Calculated properties

## tetragonal scheelite VBiO4, Cl_O center, dopant: Cl, 6.25%
PBE0 results
remark: doubtful
calculated max. energy gap near E_F: 3.305 eV